Calculated properties

Q: What does r²SCAN+rVV10 give for Tl4ZrS4 in P-1?
A: The shear modulus G is 16 GPa and the tensile modulus is 41 GPa.

Q: What does GGA-PBEsol give for NaTi3Ru2IrAlBi in I-4m2?
A: The shear modulus G is 48 GPa and the tensile modulus is 120 GPa.

Q: What does r²SCAN give for HgSc2HfS6 in I41/amd?
A: The shear modulus G is 24 GPa and the tensile modulus is 64 GPa.

Task: estimate the r²SCAN+rVV10 result for Al4SnTe4 in I-4.
Answer: shear modulus G 22 GPa and tensile modulus 55 GPa

Q: What does r²SCAN give for NaRuO3 in R-3?
A: The shear modulus G is 38 GPa and the tensile modulus is 100 GPa.

Task: estimate the r²SCAN+U result for Zn2Fe7O12 in I4_1/amd.
Answer: shear modulus G 71 GPa and tensile modulus 189 GPa

Q: What does r²SCAN+rVV10 give for Re3Si4Te3 in Im-3m?
A: The shear modulus G is 116 GPa and the tensile modulus is 278 GPa.

Q: What does r²SCAN give for LaY2CoNiZnSi5S in Pmmn?
A: The shear modulus G is 62 GPa and the tensile modulus is 157 GPa.

Task: estimate the r²SCAN result for MgWSiO6 in P312.
Answer: shear modulus G 177 GPa and tensile modulus 433 GPa

Q: What does r²SCAN+rVV10 give for CaBiN in Pbcm?
A: The shear modulus G is 23 GPa and the tensile modulus is 58 GPa.

Task: estimate the r²SCAN result for Ca7CdO8 in P4/mmm.
Answer: shear modulus G 79 GPa and tensile modulus 193 GPa

Q: What does r²SCAN give for W2Ru5GeB2 in P4/mbm?
A: The shear modulus G is 181 GPa and the tensile modulus is 458 GPa.

Q: What does r²SCAN+rVV10 give for tricarbon disulfide (C3S2) in Cmce?
A: The shear modulus G is 4 GPa and the tensile modulus is 10 GPa.

Q: What does r²SCAN give for AgIrO3 in Pmma?
A: The shear modulus G is 41 GPa and the tensile modulus is 113 GPa.

Task: estimate the r²SCAN result for Sm4RhSn4 in C2/m.
Answer: shear modulus G 38 GPa and tensile modulus 97 GPa

Task: estimate the r²SCAN+rVV10 result for Cs2PbC14Bi6 in Pm.
Answer: shear modulus G 30 GPa and tensile modulus 75 GPa

Task: estimate the r²SCAN result for Mg2Pt4Si in P4/mmm.
Answer: shear modulus G 70 GPa and tensile modulus 184 GPa

Q: What does r²SCAN give for CrAu4Al in Pmmm?
A: The shear modulus G is 22 GPa and the tensile modulus is 62 GPa.

Task: estimate the GGA-PBEsol result for CsHf4O7N in C2/c.
Answer: shear modulus G 23 GPa and tensile modulus 61 GPa

Q: What does r²SCAN give for NiPt3 in P-3m1?
A: The shear modulus G is 83 GPa and the tensile modulus is 222 GPa.

Task: estimate the r²SCAN+U result for CuGeO3 in P21/c.
Answer: shear modulus G 74 GPa and tensile modulus 194 GPa

Task: estimate the r²SCAN+rVV10 result for BaSrI4 in P212121.
Answer: shear modulus G 8 GPa and tensile modulus 21 GPa

Task: estimate the r²SCAN+rVV10 result for MgCdZn3Se5 in R3m.
Answer: shear modulus G 22 GPa and tensile modulus 59 GPa

Task: estimate the r²SCAN+D4 result for K2BaO2 in R-3m.
Answer: shear modulus G 7 GPa and tensile modulus 19 GPa